Calculated properties

Hf₂Zr₂Si₇P in C2/m by r2SCAN → magnetization M 0.00 Bohr magnetons per atom
AlSn₃SbI₈Cl₄ in P3̄ by r2SCAN → magnetization M 0.00 Bohr magnetons per atom